DFT results

With PBEsol, we obtain for ScPb2NbO6 [P4/mmm] (remark: doubtful) an electron effective mass m* of 0.43 m_0.
Calculations on MgZn3O4 [P3m1] (biaxially strained by +1.5% in the (0001) plane) with r2SCAN yield an electron effective mass m* of 0.24 m_0.
With r2SCAN+rVV10, we obtain for ZrSn4S8Se2 [P3m1] (+1% biaxial strain in the (0001) plane) an electron effective mass m* of 0.59 m_0.
With PBEsol, we obtain for LaScO3 (lanthanum scandate) [C2/m] (-1.5% biaxial strain parallel to (100), zero out-of-plane strain) an electron effective mass m* of 0.99 m_0.
With PBE, we obtain for a two-dimensional structure of InGaSSe (ε_biax = -1% in plane) an electron effective mass m* of 0.21 m_0.
With PBE+D3(BJ), we obtain for SnC7 [P-43m] an electron effective mass m* of 0.50 m_0.
With PBE, we obtain for ZrTiGe4O12 [C2] (remark: doubtful) an electron effective mass m* of 1.72 m_0.
With BLYP, we obtain for Y2InGaO6 [P-6m2] an electron effective mass m* of 0.39 m_0.